{"formula": "a Σ5(210) grain boundary in Cu with S in hole 1, in a 2-fold cell", "xc": "PET-MAD (a learned potential, grain ang: 18, relaxed ang: 12)", "GB segregation energy E_seg per defect [eV]": -0.81, "GB expansion e_GB [Å]": 0.786}
{"formula": "Σ13(134) Cu grain boundary with O substituted at the loose site and a vacancy at the tight site", "xc": "LDA (CP2K, on a learned potential's structure)", "specific grain boundary resistance [fΩ m²]": 0.726}
{"formula": "Si hopping along Si⁰-Ge(for Si¹⁺)-O at a Si(110)/SiO2 interface, model B (entry 28: Si-Si 2.34 Å, Si-O-Si 133°)", "xc": "HSE06", "diffusion barrier [eV]": 0.87}
{"formula": "Sb for Si in plane 3 (site 1, with 2 Ge and 2 Si as neighbours) at a contact of amorphous Ti0.50(Si,Ge)0.50 on Si0.5Ge0.5, sample 1", "xc": "HSE06 + SOC", "bulk-to-site segregation energy [eV]": -0.5, "n-SBH change [eV]": -0.648}
{"formula": "Σ27(552) grain boundary in Mo with substitutional S at the tight site", "xc": "r2SCAN (VASP, on a learned potential's structure, cutoff ev: 450, mesh ang: 32, semicore: True)", "GB segregation energy E_seg per defect [eV]": -2.63}
{"formula": "B for Si in the film (site 4, with 3 Ti, 1 Ge and 2 Si as neighbours) at a contact of amorphous Ti0.50(Si,Ge)0.50 on Si0.5Ge0.5, wide sample 9", "xc": "HSE06 (our DFT code, unrelaxed)", "bulk-to-site segregation energy [eV]": -0.35, "n-SBH change [eV]": 0.02}
{"formula": "elimination of C2H4 from F3Si-CH2CH2F", "xc": "CCSD(T) at the basis limit", "barrier height [eV]": 1.260, "net energy change on reaction [eV]": -0.905}
{"formula": "oxygen on a monolayer of Ni on Cu on Ni(111) at +4.8% strain", "xc": "r2SCAN (VASP)", "energy of adsorption of oxygen at 1/4 ML surface coverage [eV]": -2.86, "perpendicular O–substrate stretch at θ = 1/4 ML [cm^-1]": 458}
{"formula": "GB in Ru with boundary plane (31-40)", "xc": "r2SCAN (CP2K, on a learned potential's structure, mesh ang: 28, transmission mesh ang: 130)", "specific grain boundary resistance [fΩ m²]": 0.724}
{"formula": "interfacial Se diffusion step in Si(110)/SiO2 (model C, entry 10, path Si⁰→Si²⁺→O, r(Si-Si) = 2.40 Å, θ(Si-O-Si) = 135°)", "xc": "HSE06 (CP2K, on relaxed structures, auxiliary basis: admm-tz2p, force limit: 0.02, mesh basis: TZV2P)", "diffusion barrier [eV]": 1.73}
{"formula": "oxygen on the (0001) face of titanium", "xc": "the mean of r2SCAN and BEEF-vdW", "energy of adsorption of oxygen at 1/4 ML surface coverage [eV]": -6.08, "differential O chemisorption energy (1/4 → 1/2 ML) [eV]": -5.76, "energy of adsorption of additional oxygen from 1/2 up to 1 monolayer coverage [eV]": -4.96, "ΔWF at 1/4 ML coverage [eV]": -0.19, "perpendicular O–substrate stretch at θ = 1/4 ML [cm^-1]": 461, "E(swapped) − E(unswapped) for the top two layers under oxygen [eV atom⁻¹]": 0.00}
{"formula": "oxygen on -4%-strained Co_ML/Rh/Ru(0001)", "xc": "the mean of r2SCAN and BEEF-vdW", "energy of adsorption of oxygen at 1/4 ML surface coverage [eV]": -1.39, "E(swapped) − E(unswapped) for the top two layers under oxygen [eV atom⁻¹]": 0.40}
{"formula": "oxygen on +4.2%-strained Ir_ML/Pd/Cu(111)", "xc": "r2SCAN (our DFT code)", "energy of adsorption of oxygen at 1/4 ML surface coverage [eV]": -2.14, "ΔWF at 1/4 ML coverage [eV]": 0.24}
{"formula": "oxygen on a monolayer of Sc on Sc on Zr(0001)", "xc": "the mean of r2SCAN and BEEF-vdW", "energy of adsorption of oxygen at 1/4 ML surface coverage [eV]": -6.39, "differential O chemisorption energy (1/4 → 1/2 ML) [eV]": -6.37, "E(swapped) − E(unswapped) for the top two layers under oxygen [eV atom⁻¹]": 0.00}
{"formula": "a Σ3(111) grain boundary in Cu with C in hole 1, in a 2-fold cell", "xc": "r2SCAN (our DFT code, on a learned potential's structure, mesh ang: 28, transmission mesh ang: 130)", "specific grain boundary resistance [fΩ m²]": 0.611}
{"formula": "monolayer Tc/Ir(111) surface with adsorbed oxygen", "xc": "HSE06 (VASP, free layers: 2, layers: 4)", "energy of adsorption of additional oxygen from 1/2 up to 1 monolayer coverage [eV]": -2.98}
{"formula": "F(H3SiO)2Si-OH + HF + H2O reaction", "xc": "CCSD(T) (Psi4, jul-cc-pV(D+d)Z)", "barrier height [eV]": -0.165}
{"formula": "Ru (10-12) grain boundary with O at interstitial site 1, substitutional C at the loose site and substitutional S at the tight site", "xc": "r2SCAN (our DFT code, on a learned potential's structure, cutoff ev: 500, lead ang: 30, mesh ang: 28, transmission mesh ang: 130)", "specific grain boundary resistance [fΩ m²]": 1.073}
{"formula": "sample 1 of the Si/amorphous Ti0.50Si0.50 junction with Si replaced by As at site 1 of the film (neighbour shell of 4 Ti and 1 Si)", "xc": "r2SCAN (our DFT code, on VASP's structure, k points: 4)", "bulk-to-site segregation energy [eV]": -1.09, "n-SBH change [eV]": 0.004}
{"formula": "selenium impurity occupying silicon site 1 in plane 1, surrounded by 4 Si, at an amorphous Ni0.50Si0.50 contact on silicon (sample 3)", "xc": "r2SCAN (our DFT code, on VASP's structure)", "bulk-to-site segregation energy [eV]": -1.54, "n-SBH change [eV]": -0.643}
{"formula": "oxygen on a monolayer of Rh on Au on Ag(111)", "xc": "the mean of r2SCAN and BEEF-vdW", "energy of adsorption of oxygen at 1/4 ML surface coverage [eV]": -2.92, "differential O chemisorption energy (1/4 → 1/2 ML) [eV]": -2.29, "E(swapped) − E(unswapped) for the top two layers under oxygen [eV atom⁻¹]": 0.90}
{"formula": "C for Si in the film (site 12, with 8 Ti and 1 Si as neighbours) at a contact of amorphous Ti0.50Si0.50 on Si, sample 18", "xc": "HSE06 (VASP, unrelaxed)", "bulk-to-site segregation energy [eV]": 0.07, "n-SBH change [eV]": -0.013}
{"formula": "oxygen on a monolayer of Rh on Pt(111) at +7% strain", "xc": "RPA (VASP, free layers: 2, k points: 12, layers: 4)", "energy of adsorption of additional oxygen from 1/2 up to 1 monolayer coverage [eV]": -1.66}
{"formula": "In for Ge in plane 4 (site 3, with 1 Ge and 3 Si as neighbours) at a contact of amorphous Ti0.50(Si,Ge)0.50 on Si0.5Ge0.5, sample 4", "xc": "HSE06 + SOC", "bulk-to-site segregation energy [eV]": -0.43, "n-SBH change [eV]": 0.528}